Computed values

Task: estimate the DFT (LDA) result for monoclinic AgCLiO₃ in Pm.
Answer: theoretical E_g 1.41 eV